Simulation summary

Q: What does r2SCAN meta-GGA give for NaFe2O2N (P21)?
A: The energy of formation is -1.19 eV per atom.

Q: What does r2SCAN+rVV10 give for tetragonal Rb<sub>2</sub>AgAuI<sub>6</sub> (I4/mmm, no. 139)?
A: The energy of formation is -0.77 eV per atom.

Q: What does DFT (PBE) give for ScB2C2 (Pbam)?
A: The energy of formation is -0.46 eV per atom.

Task: estimate the spin-polarised G0W0@HSE06 (with PBE+U's spin-orbit coupling added) result for O3-NaCrO<sub>2</sub> (start: HSE06).
Answer: band gap by G0W0 from HSE06 with spin-orbit coupling 5.68 eV, splitting of the conduction edge between the spins by G0W0 from HSE06 with spin-orbit coupling 0.00 eV and margin from the conduction edge up to the lowest empty d level by G0W0 from HSE06 with spin-orbit coupling 0.00 eV

Task: estimate the r2SCAN meta-GGA result for hexagonal Hf<sub>6</sub>IrAs<sub>2</sub> (P-62m, no. 189).
Answer: density 13.49 g/cm³, cohesive energy 6.51 eV/atom and states at Fermi level 0.51 per eV per atom

Q: What does HSE06 hybrid DFT give for monoclinic B<sub>2</sub>P<sub>3</sub> (Cm, no. 8)?
A: The theoretical least direct gap is 1.56 eV.

Q: What does r2SCAN meta-GGA give for hexagonal Hf<sub>2</sub>ZrB<sub>6</sub> (P6<sub>3</sub>/mmc, no. 194)?
A: The density is 9.45 g/cm³, the energy above competing phases is 1 meV/atom, the cohesive energy is 7.24 eV/atom and the states at Fermi level is 0.08 per eV per atom.

Task: estimate the r2SCAN meta-GGA result for monoclinic Na<sub>2</sub>SrMnV<sub>2</sub>O<sub>8</sub> (P2<sub>1</sub>/c, no. 14).
Answer: density 3.82 g/cm³, energy above competing phases -17 meV/atom and cohesive energy 5.43 eV/atom

Q: What does r2SCAN meta-GGA give for Sr2AuBi (Fm-3m)?
A: The density is 7.63 g/cm³ and the cohesive energy is 3.30 eV/atom.

Q: What does a test of r2SCAN's magnetic order (no splitting calculated) give for Ca2PtRhO6 (P21/c)?
A: The mean altermagnetic splitting in HSE06 is 0.000 eV.

Task: estimate the r2SCAN meta-GGA result for orthorhombic Ba<sub>4</sub>Rh<sub>5</sub>Zn<sub>3</sub> (Amm2, no. 38).
Answer: energy of formation -0.25 eV per atom

Task: estimate the r2SCAN+rVV10 result for orthorhombic Tl<sub>3</sub>MnBr<sub>5</sub> (Cmcm, no. 63).
Answer: energy of formation -0.98 eV per atom

Q: What does r2SCAN meta-GGA give for half-Heusler TiCoAs (F-43m, no. 216)?
A: The theoretical least direct gap is 2.21 eV.

Task: estimate the PBE+U linear response result for cubic Ba<sub>2</sub>FeOsO<sub>6</sub> (Fm-3m, no. 225) (transition: Néel).
Answer: Curie-Weiss temperature by linear response -381 K

Task: estimate the r2SCAN meta-GGA result for cubic VRhSb (F-43m, no. 216).
Answer: energy of formation -0.44 eV per atom

Task: estimate the DFT (PBE) result for orthorhombic Li<sub>3</sub>AuS<sub>2</sub> (Ibam, no. 72).
Answer: theoretical least direct gap 2.09 eV